Calculated properties

Ni (Fm-3m), Pb substituting for Ni, 1 in 27 by PBEsol+DMFT => max. long-lived d moment (PM state) 0.333 μB, largest instantaneous d-electron local moment 1.045 μB
Zr6Ru5Pd (001) (No. 71), 20.7 Å film by WC => vacuum work function 3.7 eV
RuIr3 (No. 221) by r2SCAN+SOC => calculated energy band gap 0.0 eV
BaNiF4 (010) (No. 36), 7.2 Å film by DFT-r2SCAN => total magnetic moment per atom 0.3 μB/atom
In3Al2Sb5 (No. 119) by DFT-HSE06 => calculated energy band gap 0.9 eV
InBi (P4/nmm), Mn substituting for In, 1 in 16 by DFT-r2SCAN => a-axis length 4.824 angstrom, lattice parameter c 5.412 angstrom, mean distance between the dopant and its 12 nearest neighbours 3.521 angstrom, relative change in volume per atom 0.104 %
Mo5B2P (No. 140) by DFT-r2SCAN => calculated energy band gap 0.0 eV
Sc8FeCu2 (No. 12) by vdW-DF2 => DOS near E_F (about ±0.4 eV) 0.920 states/eV per atom
Mg2In9Sn (No. 123), Cu atom occupying a Mg lattice site, 1 in 4 by optPBE-vdW (remark: doubtful: it includes the strain energy of another functional's geometry) => substitutional energy 0.6 eV
wurtsalt ZnZrN2 by DFT-r2SCAN => volume per atom 12 A^3/atom
Y3C (11-20) (No. 166), 3.5 Å film by DFT-PBEsol => vacuum work function 2.6 eV
Ta2TiVFe2 (C2/m) by DFT-PBEsol => calculated energy band gap 0.0 eV
ScNbSi (No. 139), neutral vacant Si site, 30-atom cell by DFT-PBEsol => DOS near E_F (about ±0.4 eV) 0.877 states/eV per atom
B20 PtAl (P213), Ir substituting for Pt, 1 in 16 by r2SCAN+SOC => DOS near E_F (about ±0.4 eV) 0.266 states/eV per atom
In4P3Sb (11-20) (No. 160), 4.3 Å film by DFT-HSE06 => calculated direct band gap 2.432 eV
PtCoO2 (No. 166), Zr atom occupying a Pt lattice site, 1 in 7 by DFT-PBEsol => DOS near E_F (about ±0.4 eV) 0.354 states/eV per atom
Ir2AuTe4 (No. 227), I atom occupying a Te lattice site, 1 in 32 by DFT-PBEsol => DOS near E_F (about ±0.4 eV) 0.362 states/eV per atom
CdZn2Se3 (Cc), (010) surface, 6.1 Å film by DFT (LDA) (remark: doubtful: it includes the strain energy of another functional's geometry) => surface formation energy 0.5 J m⁻²
SrRhBi (010) (No. 11), 6.8 Å film by HSEsol (remark: doubtful: it includes the strain energy of another functional's geometry) => surface formation energy 1.0 J m⁻²
MgZn3O4 (P21/m), neutral Zn vacancy (site 1 of 3), 32-atom cell by PBEsol+D3(BJ) => total spin magnetic moment of the cell 2.001 μB, maximum site-projected spin moment 0.164 μB
Sb8Te3 (No. 12), neutral N at an interstitial site, 33-atom cell by r2SCAN+D3(BJ) => DOS near E_F (about ±0.4 eV) 0.212 states/eV per atom
Cs2V5O13 (No. 107), neutral vacant O site (site 4 of 4), 40-atom cell by HISS (remark: doubtful) => calculated largest energy gap near the Fermi level 2.941 eV
Au4Cu2Zn3 (010) (No. 12), 5.7 Å film by DFT-PBEsol => vacuum work function 4.7 eV
Ta3V2C5 (No. 166), neutral vacant Ta site (site 1 of 2), 40-atom cell, from the pure elements by optB88-vdW (remark: doubtful: it includes the strain energy of another functional's geometry) => defect formation energy 4.0 eV
RbKPb2As2 (No. 156), neutral Li at an interstitial site, 24-atom cell by DFT-r2SCAN => largest displacement magnitude among host-lattice atoms 0.288 angstrom
Ag2AlGaSTe3 (P1) by DFT-HSE06 => elastic-constant Debye temperature T_D 204.4 K
SrAuCuGe2 (100) (No. 119), 6.5 Å film by DFT-HSE06 => DOS near E_F (about ±0.2 eV) 0.356 states/eV per atom
w-AlN, vanadium atom occupying an Al lattice site, 1 in 36 by DFT-r2SCAN => calculated largest energy gap near the Fermi level 2.287 eV, calculated energy gap between occupied and unoccupied states 1.770 eV [experiment: undoped AlN (hexagonal, P63mc): band gap = 6.0 eV]
LaY3Ag2 (No. 123), Ca atom occupying an Y lattice site (8-fold site), 1 in 12 by DFT-r2SCAN => DOS near E_F (about ±0.4 eV) 1.012 states/eV per atom
TiCoSi4 (No. 166), Al atom occupying a Si lattice site (6-fold site), 1 in 16 by DFT-r2SCAN => DOS near E_F (about ±0.4 eV) 0.336 states/eV per atom
In4Ga3As2Sb5 (No. 1), neutral Sb-on-Ga antisite (next to 3 As and 3 Sb), 28-atom cell by DFT-r2SCAN => DOS near E_F (about ±0.4 eV) 0.478 states/eV per atom
Ti2RuNiGe2 (Pmn21), Si substituting for Ge (next to 1 Ni, 3 Ru and 5 Ti), 1 in 8 by DFT-PBEsol => DOS near E_F (about ±0.4 eV) 0.680 states/eV per atom